Formula  Space group  Case  Theory  Remark  Result
Σ3 (110) twist grain boundary in CsCl-type RuAl  -  -  r2SCAN meta-GGA  not checked against measurements  E_GB 0.697 J/m^2; interfacial excess volume per unit area 0.14 Å
β-Si3N4 (0001) surface without adsorbates  -  surface N atom (bonded to 2 Si, and to C of the adsorbate; 0.2 Å below the adsorbate-free surface's top heavy atom) beside reacted acetic acid (split into C2H3O (on N and Si) and OH (on Si)), θ = 0.67 nm⁻²  PBEsol ΔSCF on r2SCAN+rVV10 geometries  its lab check passed, but had no case like this; the surface is metastable, as it has a lower form; other products may be lower  E_B(N 1s) (adsorbate-free surface E_vac = 0, calibrated to one experimental line) 404.87 eV; ΔE_B(N 1s) relative to the substrate line 2.06 eV
GeH2Br2⁻(g) → GeH2Br(g) + Br⁻(g)  -  -  ωB97M-V//ωB97X-D3(BJ)  not checked against measurements  D(0 K) 1.38 eV
substrate-free Hf0.5Zr0.5O2 film 7 cation layers thick, cut parallel to the (110) plane of the monoclinic P21/c crystal  -  alternating Hf and Zr planes, bare surfaces  r2SCAN+rVV10  not checked against measurements  cation layer 7 effective coordination number (layers numbered from the higher-vacuum-level side) 5.3
4H-SiC  P63mc  F on C's site next to P on Si's site, in its lowest form at each charge  HSE06 hybrid DFT  it may have changed its form; not checked against measurements  change in defect formation energy at -2% biaxial strain in the (001) plane for charge state 0 -226 meV; change in defect formation energy at +2% biaxial strain in the (001) plane for charge state 0 -638 meV; ΔE_form (-1% strain, uniaxial stress ∥ [100], q = 0, most stable orientation) -189 meV
BN (boron nitride)  F-43m  interstitial helium at an intrinsic stacking fault on the (111) plane, in the q = 0 charge state  HSE06 on r2SCAN geometries  not checked against measurements  defect–fault interaction energy at the energetically preferred fault site, negative if attractive -0.742 eV
one added water molecule (whole or as two hydroxyls) in amorphous In-Ga-Zn oxide (In:Ga:Zn = 3:1:2)  -  at a site beside a void where it rests at charge 0 as two hydroxyls, with O bonded to Ga at 2.10 Å, In at 2.31 Å, In at 2.42 Å, and O bonded to Ga at 1.93 Å, In at 2.12 Å, Zn at 2.40 Å, Fermi level at the conduction band minimum, against water vapour  HSE06 hybrid DFT  a learned potential made the glass; not checked against measurements, and a related check on crystals missed; without dispersion; one site in one model; includes a lasting rearrangement of the glass  defect formation energy E^f[X^q] for q = 0 -0.86 eV
clean (110) surface of tungsten  -  reaction Ru(dmpd)2 → C14H21Ru* + H* (by C-H scission; Ru(dmpd)2 = bis(2,4-dimethylpentadienyl)ruthenium), slab cell with a surface area of 1.13 nm²  rev-vdW-DF2//r2SCAN+rVV10  r2SCAN+rVV10 missed its lab check on barriers; crowded by its periodic images; the adsorbed molecule has a nearly broken bond  E_TS − E_IS, with the adsorbed state as initial state (IS) 0.44 eV